- cristobalite-type germanium(IV) oxide (001) surface [P41212], 7.2 Å film: DFT (PBEsol) ionization potential 8.06 eV